r²SCAN predicts that Ni3Si in Pm-3m (+2% biaxial strain in the (110) plane) has a density of states within about 0.2 eV of the Fermi level of 0.567 states/eV per atom, a mean Fermi velocity of 1.551 10⁵ m/s, an energy relative to the unstrained cell of 11.51 meV/atom and a mean in-plane stress, positive in tension of 8.634 GPa.
r²SCAN predicts that the Ti-Sn-Bi compound Ti₆SnBi₂ in P6̄2m (same cell size and shape as Zr₆SnBi₂) has a density of states within about 0.2 eV of the Fermi level of 1.039 states/eV per atom, a shear modulus (Hill average) of 13.00 GPa, a Young's modulus (Hill average) of 34.71 GPa, an elastic constant C11 of 51.39 GPa, an elastic constant C12 of 37.80 GPa and an elastic constant C13 of 18.13 GPa.
LDA (VWN) gives the Ta-Mn-Al compound Ta₂Mn₃Al in P4/mmm a density of states within about 0.2 eV of the Fermi level of 1.034 states/eV per atom, a spin polarisation near the Fermi level of -68.30 % and a largest spin moment on one atom of 0.759 μB.
r2SCAN+rVV10 predicts that Ta3NbC4 in Fmm2 has a density of states within about 0.2 eV of the Fermi level of 0.797 states/eV per atom.
r²SCAN gives HfZr₄N₅ (hafnium zirconium nitride) in I4/mmm (biaxially strained by +2.25% in the (110) plane, cell otherwise fixed) a density of states within about 0.2 eV of the Fermi level of 0.331 states/eV per atom, an energy relative to the unstrained cell of 23.17 meV/atom and a mean in-plane stress, positive in tension of 13.28 GPa.
GGA-PBEsol gives Rh₄Zn₃Sb (rhodium zinc antimonide) in I4/mmm a density of states within about 0.2 eV of the Fermi level of 0.215 states/eV per atom, a shear modulus (Hill average) of 85.09 GPa, a Young's modulus (Hill average) of 223.5 GPa, an elastic constant C11 of 329.6 GPa, an elastic constant C12 of 116.2 GPa and an elastic constant C13 of 152.3 GPa.
GGA-PBEsol gives Ni4CuAl3 in P4/mmm a density of states within about 0.2 eV of the Fermi level of 0.516 states/eV per atom.
AM05 predicts that BaCu₂AlS₄ (barium copper aluminum sulfide) in I4̄2m has a density of states within about 0.2 eV of the Fermi level of 0.489 states/eV per atom.
GGA-PBEsol predicts that the Mn-Co compound MnCo₇ in Fm3̄m ((001) in-plane biaxial strain of +1%) has a density of states within about 0.2 eV of the Fermi level of 1.464 states/eV per atom, a spin polarisation near the Fermi level of -20.40 %, a largest spin moment on one atom of 1.950 μB, a magnetocrystalline anisotropy (positive for an easy axis) of -0.001 meV/atom, a magnetocrystalline anisotropy per volume (positive for an easy axis) of -0.018 MJ/m³ and an orbital moment of the most magnetic element of 0.017 μB.
LAK predicts that the Sc-Pt-Hg compound ScPt₂Hg in P4/mmm has a density of states within about 0.2 eV of the Fermi level of 0.443 states/eV per atom and a mean Fermi velocity of 5.873 10⁵ m/s.
OFR2 predicts that the Mg-Ru-In compound MgRuIn in Amm2 ((001) in-plane biaxial strain of -2.4%) (remark: doubtful: the average over energy may be far from the value at the Fermi level itself, and can even change the other way) has a density of states within about 0.2 eV of the Fermi level of 0.424 states/eV per atom.
HSE gives the Zr-Mo-Ir compound Zr₄MoIr₃ in I4/mmm a density of states within about 0.2 eV of the Fermi level of 0.305 states/eV per atom.
HSE gives Ti2ZrRuN4 in P-6m2 (on the lattice of Ti2MoRuN4) a density of states within about 0.2 eV of the Fermi level of 0.496 states/eV per atom.
r²SCAN gives the V-Ni compound VNi in R3̄m a density of states within about 0.2 eV of the Fermi level of 1.005 states/eV per atom, a mean Fermi velocity of 3.715 10⁵ m/s and an energy relative to the CsCl type structure of 74.63 meV/atom.
r²SCAN predicts that Co3Ni in I4/mmm (-1% uniaxial strain along [110]) has a density of states within about 0.2 eV of the Fermi level of 0.787 states/eV per atom, a spin polarisation near the Fermi level of -66.47 %, a largest spin moment on one atom of 1.923 μB, an energy relative to the unstrained cell of 1.071 meV/atom and a uniaxial stress, positive in tension of -2.975 GPa.
SG4 predicts that Mg₄PtPdGe₂ (magnesium platinum palladium germanide) in P6̄m2 has a density of states within about 0.2 eV of the Fermi level of 0.239 states/eV per atom.
HSE predicts that the Sc-Au-In compound Sc₂AuIn in P4/mmm has a density of states within about 0.2 eV of the Fermi level of 0.495 states/eV per atom, a mean Fermi velocity of 5.319 10⁵ m/s, a Young's modulus (Hill average) of 87.56 GPa, an elastic constant C11 of 109.2 GPa, an elastic constant C12 of 73.34 GPa and an elastic constant C13 of 77.87 GPa.
GGA-PBEsol gives Zr₂MoSi₂ (zirconium molybdenum silicide) in C2/m a density of states within about 0.2 eV of the Fermi level of 0.512 states/eV per atom, a shear modulus (Hill average) of 89.06 GPa, a Young's modulus (Hill average) of 225.8 GPa, a Poisson's ratio (Hill average) of 0.267, a longitudinal speed of sound in a polycrystal of 6.578 km/s and a transverse speed of sound in a polycrystal of 3.706 km/s.
optB88-vdW gives A15 Ta a density of states within about 0.2 eV of the Fermi level of 1.055 states/eV per atom.
HSE predicts that CuZnGa2 in Cmcm (-3% biaxial strain in the (010) plane, other dimensions held) has a density of states within about 0.2 eV of the Fermi level of 0.234 states/eV per atom, an energy relative to the unstrained cell of 16.94 meV/atom and a mean in-plane stress, positive in tension of -5.809 GPa.
LDA predicts that Mo3C2 in P4/mbm has a density of states within about 0.2 eV of the Fermi level of 0.647 states/eV per atom.
HSE gives FeCo₂PtN (iron cobalt platinum nitride) in P4/mmm ((001) in-plane biaxial strain of +1%) a density of states within about 0.2 eV of the Fermi level of 0.203 states/eV per atom, a spin polarisation near the Fermi level of -55.82 % and a largest spin moment on one atom of 3.269 μB.
BLYP predicts that the Sc-Ag-Mg-Al compound Sc₄Ag₂MgAl in R3̄m (+1.5% [112̄0] uniaxial strain) has a density of states within about 0.2 eV of the Fermi level of 1.150 states/eV per atom.
MS0 predicts that Nb₃CrAl₂Ge₂ (niobium chromium aluminum germanide) in P3m1 (remark: not the ground state) has a density of states within about 0.2 eV of the Fermi level of 0.536 states/eV per atom, a spin polarisation near the Fermi level of -2.73 % and a largest spin moment on one atom of 3.467 μB.